DFT results

BiInSb2Te6 (R3m) | r2SCAN+D3(BJ) | lowest zone-center optical phonon frequency (negative if imaginary): 15.99 cm⁻¹
tetragonal La-Y-Ag compound LaY4Ag (#123) | SevenNet-0 (machine-learned potential) | lowest zone-center optical phonon frequency (negative if imaginary): 28.16 cm⁻¹
magnetite (Fe3O4) (#227), at 5 GPa | CHGNet 0.3.0 (machine-learned potential) | lowest zone-center optical phonon frequency (negative if imaginary): -1094 cm⁻¹
TiF (R-3m), at 6 GPa | HSE06+D3(BJ) | lowest zone-center optical phonon frequency (negative if imaginary): 180.7 cm⁻¹
tetragonal zinc hafnium nitride (ZnHfN2) (#141) | PET-OMat-S (machine-learned potential) | lowest zone-center optical phonon frequency (negative if imaginary): -80.52 cm⁻¹
Gd3GaO (Pm-3m), -2.4% uniaxial strain along [001] | r2SCAN (remark: not the ground state) | lowest zone-center optical phonon frequency (negative if imaginary): 83.09 cm⁻¹
rhombohedral copper indium tin antimonide (Cu2InSnSb2) (#160) | PBEsol | lowest zone-center optical phonon frequency (negative if imaginary): 57.54 cm⁻¹
trigonal Pt-Cu-Al compound Pt3CuAl2 (#156), +2.4% biaxial strain in the (0001) plane | EAM (force field) (remark: doubtful: it relaxed to a cell whose proportions differ from the given one's by over 8%) | lowest zone-center optical phonon frequency (negative if imaginary): 36.89 cm⁻¹
orthorhombic tin silicide (Sn3Si2) (#44), -1% uniaxial strain along [010] | PBEsol | lowest zone-center optical phonon frequency (negative if imaginary): 34.78 cm⁻¹
cubic Mg-Zr-Fe compound MgZrFe4 (#216) | EAM (force field) | lowest zone-center optical phonon frequency (negative if imaginary): 160.1 cm⁻¹
trigonal Ga6P2AsSb3 (#156), +3.6% uniaxial strain along [0001], other dimensions held | PET-MAD-S 1.6 (machine-learned potential) | lowest zone-center optical phonon frequency (negative if imaginary): 34.67 cm⁻¹
rhombohedral ZnSiF6 (#148) | r2SCAN | lowest zone-center optical phonon frequency (negative if imaginary): 131.7 cm⁻¹ | mean clamped-ion dielectric constant: 2.094 | long-wavelength refractive index n∞ averaged over polarisation directions: 1.447 | signed birefringence (nε − nω): 0.006
6H-SiC (#186) | PBEsol | lowest zone-center optical phonon frequency (negative if imaginary): 139.4 cm⁻¹
SrRuIrAs2 (I-4m2) | PBEsol | lowest zone-center optical phonon frequency (negative if imaginary): 91.29 cm⁻¹ | ρab (phonon-limited, 300 K): 53.83 uOhm cm | phonon resistivity ρph parallel to c at T = 300 K: 58.75 uOhm cm | λ: 0.598 | electronic MFP λe (T = 300 K): 4.005 nm
tetragonal Bi2O2Te (#139), -0.8% biaxial strain in the (001) plane | MACE-MPA-0 (machine-learned potential) | lowest zone-center optical phonon frequency (negative if imaginary): 40.88 cm⁻¹
hexagonal La2TeS (#194) | PBEsol | lowest zone-center optical phonon frequency (negative if imaginary): 63.15 cm⁻¹
tetragonal CsMg4P2As (#123) | PBEsol | lowest zone-center optical phonon frequency (negative if imaginary): 36.86 cm⁻¹
rhombohedral Cd3SnS3Se (#160), on the lattice of Pb3SnS3Se | PBEsol | lowest zone-center optical phonon frequency (negative if imaginary): -39.02 cm⁻¹
orthorhombic Sn2Pb2CGe3 (#25) | r2SCAN | lowest zone-center optical phonon frequency (negative if imaginary): 33.26 cm⁻¹
trigonal Ta-Ti-Co compound Ta2TiCo9 (#164), +3% biaxial strain in the (0001) plane, other dimensions held | PBEsol | lowest zone-center optical phonon frequency (negative if imaginary): 94.06 cm⁻¹
K2ThSnS4 (P2/m) | PBEsol | lowest zone-center optical phonon frequency (negative if imaginary): 50.12 cm⁻¹ | mean clamped-ion dielectric constant: 6.091 | long-wavelength refractive index n∞ averaged over polarisation directions: 2.468
orthorhombic indium vanadium oxide (InVO4) (#63), +1.5% biaxial strain in the (100) plane | r2SCAN | lowest zone-center optical phonon frequency (negative if imaginary): 109.3 cm⁻¹ | mean clamped-ion dielectric constant: 3.836 | long-wavelength refractive index n∞ averaged over polarisation directions: 1.959
gamma-Ge3N4, +1% uniaxial strain along [001] | HSE06 | lowest zone-center optical phonon frequency (negative if imaginary): 153.7 cm⁻¹
cubic Cu3AsS4 (#215), at 0.5 GPa | LDA | lowest zone-center optical phonon frequency (negative if imaginary): 79.86 cm⁻¹